Crystal & Theory & Remark & Harmonic-oscillator adsorption free energy at 10 Pa, 200 °C [eV] & Harmonic-oscillator adsorption free energy at 10 Pa, 300 °C [eV] & Harmonic-oscillator adsorption free energy at 10 Pa, 400 °C [eV] \\
\hline
iodine adatom at the silicon-terminated (112) face of tetragonal MoSi₂ & RPBE//rev-vdW-DF2 & the same calculation in rev-vdW-DF2 missed its lab check on binding energies & -1.33 & -1.13 & -0.93 \\
SiI3N(CH3)2 adsorbed on Si-terminated C49-TiSi2(021) (axes a < c < b) & rev-vdW-DF2 & this method missed its lab check on binding energies; some starts fell apart, so it may be short-lived & 0.56 & 0.86 & 1.15 \\
Ru(0001) slab with adsorbed cyclo[C(CH(CH₃)₂)CH₂CH₂C(CH₃)CHCH] & rev-vdW-DF2 & this method missed its lab check on binding energies & -1.11 & -0.81 & -0.50 \\
CH₃CHCHCCH adsorbate on Mo(321) & RPBE//rev-vdW-DF2 & the same calculation in rev-vdW-DF2 missed its lab check on binding energies & -1.58 & -1.26 & -0.95 \\
C2H4 adsorbed on Si-terminated ZrSi2(021) (axes c < a < b) & rev-vdW-DF2 & this method missed its lab check on binding energies & -0.01 & 0.25 & 0.50 \\
CH₃CH₂CH₂CH₃ adsorbed on the Al/Rh termination of RhAl(110) & rev-vdW-DF2 & this method missed its lab check on binding energies & 0.63 & 0.86 & 1.09 \\
NO adsorbate on Ni(111) & optB88-vdW//rev-vdW-DF2 & the same calculation in rev-vdW-DF2 missed its lab check on binding energies & -1.35 & -1.10 & -0.85 \\
cyclo[C(CH₂)CHCHCHCH](ads) on Rh(211) & optB88-vdW//rev-vdW-DF2 & the same calculation in rev-vdW-DF2 missed its lab check on binding energies & -2.19 & -1.91 & -1.62 \\
SiF4 adsorbed on W(110) & optB88-vdW//rev-vdW-DF2 & the same calculation in rev-vdW-DF2 missed its lab check on binding energies & 0.77 & 0.98 & 1.19 \\
CO₂ adsorbed on the (110) facet of Mo₅Si₃ with Si as the terminating layer & r2SCAN+rVV10//rev-vdW-DF2 & the same calculation in rev-vdW-DF2 missed its lab check on binding energies & 0.44 & 0.69 & 0.93 \\
Al(CH₃)Cl₂ adsorbed on the Al/Co termination of CoAl(110) & optB88-vdW//rev-vdW-DF2 & the same calculation in rev-vdW-DF2 missed its lab check on binding energies; some starts fell apart, so it may be short-lived & -0.47 & -0.22 & 0.04 \\
AlBrI2 adsorbed on Al-terminated Al3Ti(110) & r2SCAN+rVV10//rev-vdW-DF2 & the same calculation in rev-vdW-DF2 missed its lab check on binding energies & -1.04 & -0.77 & -0.50 \\